| crystal | system | method | remark | overall reaction energy per atom removed [eV] |
|---|---|---|---|---|
| α-PdCl2(110) | reaction Pd* + 2 Cl* + 2 C2H6(g) → Pd vacancy + Pd(C2H5)2(g) + 2 HCl(g) at a top Pd atom (originally bonded to 4 Cl), 1.55 nm² cell | RPBE//r2SCAN+rVV10 | r2SCAN+rVV10 missed its lab check on which materials etch | 3.85 |
| amorphous ZrF4 | reaction Zr* + 4 F* + pyridine(g) → Zr vacancy + ZrF4(py)(g) (py = pyridine) at a top Zr atom (originally bonded to 6 F), 1.39 nm² cell | ωB97M-V//r2SCAN+rVV10 | not checked against measurements; one site of one small amorphous model | 1.85 |